First-principles data

When an O atom (bonded to 1 In, 1 Ga and 1 Zn; 2.95 Å from the defect) at an O vacancy holding one H (charge +1; as H on metal; the missing O was bonded to 3 In; nearest metals In at 2.0 Å, In at 2.1 Å, In at 2.3 Å, Zn at 3.1 Å and In at 3.1 Å) in amorphous InGaZnO4 is calculated with r²SCAN (remark: not checked against measurements; a learned potential made the glass; without the cell's charged background, about 0.2 eV higher per unit of positive charge; with the core hole its sign may differ), the initial-state O 1s binding-energy shift (relative to its element's mean in the defect-free film) is 0.01 eV and the initial-state O 1s binding-energy shift (relative to the same atom without the defect) is 0.01 eV.